Relaxed structures from a DFT study of Si on Hf's site next to a vacancy of O in HfZrO4 (Pc)

They can include metastable forms and reference structures, such as a clean host or a free molecule. Learned potentials proposed many of the starting structures, and made any amorphous part.

A periodic cell (Hf23O95SiZr24, charge -1, net moment 1 μB), relaxed in HSE06:
143
Lattice="-5.2731 -10.1022 5.0861 -5.25 5.0511 -10.1482 5.2808 -5.0511 -10.1641" pbc="T T T"
Zr -0.134 -1.106 -17.833
O -1.38 -4.844 -16.489
O -1.38 0.209 -16.467
O -0.697 -2.176 -15.957
Hf -2.391 -6.173 -15.203
Hf 0.207 -3.842 -15.24
Hf -2.416 -1.169 -15.226
O -3.81 -5.199 -13.954
O -1.178 -4.856 -13.961
O -3.801 -0.168 -13.953
O -1.168 0.181 -13.952
O -4.564 -7.902 -13.492
O -1.924 -7.234 -13.434
O -4.554 -2.854 -13.431
O 0.726 -2.85 -13.434
O -1.915 -2.172 -13.417
Zr -2.784 -8.964 -12.71
Zr -5.441 -6.182 -12.699
Zr -0.147 -6.233 -12.688
Zr 2.501 -3.888 -12.699
Zr -2.781 -3.841 -12.667
Zr -0.134 -1.173 -12.688
Zr -2.786 1.205 -12.666
O 3.707 -5.045 -11.56
O -4.044 -10.274 -11.376
O -1.415 -9.919 -11.417
O -4.057 -5.213 -11.413
O 1.153 -5.181 -11.424
O -1.444 -4.873 -11.414
O -4.04 -0.192 -11.404
O -1.402 0.181 -11.416
O -3.365 -7.893 -10.92
O -5.965 -7.23 -10.876
O -0.725 -7.236 -10.88
O 2.016 -2.855 -10.86
O -3.352 -2.849 -10.87
O -5.978 -2.198 -10.865
O -0.701 -2.196 -10.893
O -3.306 2.132 -10.809
Hf 0.2 -8.895 -10.18
Hf -2.473 -6.235 -10.161
Hf -2.449 -1.166 -10.151
Hf -2.447 -11.274 -10.132
Hf -5.079 -8.909 -10.136
Hf 2.834 -6.19 -10.142
Hf -5.092 -3.877 -10.132
Hf 0.165 -3.875 -10.146
Hf -5.072 1.181 -10.118
O -3.798 -10.265 -8.857
O -1.177 -9.896 -8.897
O 1.37 -5.261 -8.897
O -3.834 -5.231 -8.882
O -6.471 -4.876 -8.866
O -1.213 -4.868 -8.891
O -3.822 -0.202 -8.873
O -6.455 0.15 -8.872
O -1.189 0.165 -8.894
O 3.933 -4.903 -8.836
O 3.369 -7.283 -8.367
O -1.929 -7.24 -8.355
O 0.726 -2.862 -8.375
O -1.92 -2.196 -8.363
O -1.877 -12.263 -8.28
O -4.533 -7.914 -8.326
O 0.71 -7.933 -8.349
O -7.176 -7.237 -8.349
O -4.559 -2.88 -8.333
O -7.2 -2.193 -8.31
O -4.562 2.164 -8.309
Zr -0.094 -11.226 -7.705
Zr -2.773 -8.923 -7.574
Zr 2.501 -8.899 -7.614
Zr -5.421 -6.23 -7.596
Zr -0.16 -6.237 -7.623
Zr -8.091 -3.928 -7.581
Zr -2.783 -3.871 -7.605
Zr 2.49 -3.913 -7.641
Zr -5.421 -1.197 -7.594
Zr -0.156 -1.193 -7.616
Zr -2.794 1.192 -7.614
O 1.23 -10.288 -6.352
O -9.123 -5.399 -6.436
O -1.405 0.184 -6.352
O -4.057 -10.272 -6.32
O -1.39 -10.083 -6.334
O -4.023 -5.248 -6.33
O 1.229 -5.241 -6.343
O -1.403 -4.884 -6.338
O -6.63 -4.809 -6.31
O -4.049 -0.178 -6.328
O -3.335 -7.928 -5.778
O 1.918 -7.909 -5.798
O -0.742 -7.302 -5.834
O -5.983 -7.231 -5.809
O 1.915 -2.862 -5.79
O -3.366 -2.849 -5.817
O -6.012 -2.185 -5.777
O -0.723 -2.207 -5.836
O -3.322 2.19 -5.769
O -8.746 -2.787 -5.708
Hf -5.11 -8.91 -5.07
Hf 0.191 -8.937 -5.073
Hf -7.757 -6.193 -5.064
Hf -2.447 -6.224 -5.063
Hf -5.078 -3.878 -5.066
Hf 0.198 -3.855 -5.056
Hf -2.444 -1.175 -5.068
Si 0.234 -13.104 -4.992
Hf -2.487 -11.278 -4.983
O -3.843 -10.27 -3.809
O -1.24 -9.837 -3.789
O -3.822 -5.216 -3.808
O -6.453 -4.878 -3.795
O -1.179 -4.888 -3.816
O -3.832 -0.19 -3.804
O -1.193 0.188 -3.84
O -9.038 -5.32 -3.701
O -4.559 -7.913 -3.269
O -4.572 -2.866 -3.258
O 0.706 -2.858 -3.25
O -1.915 -2.223 -3.327
O -1.966 -12.235 -3.194
O -7.157 -7.264 -3.235
O -1.939 -7.204 -3.249
Zr -2.801 -8.892 -2.525
Zr -5.428 -6.236 -2.517
Zr -0.153 -6.223 -2.528
Zr -2.778 -3.849 -2.527
Zr -0.151 -1.134 -2.457
O -4.055 -10.283 -1.282
O -1.425 -9.906 -1.253
O -4.054 -5.226 -1.254
O -1.422 -4.873 -1.256
O -3.363 -7.9 -0.723
O -5.977 -7.218 -0.675
O -3.37 -2.834 -0.739
O -0.711 -2.215 -0.702
Hf -2.461 -11.29 -0.005
Hf -5.098 -8.936 0
Hf -2.447 -6.24 0.014
O -3.839 -10.242 1.215
O -3.842 -5.229 1.263
O -4.572 -7.917 1.837
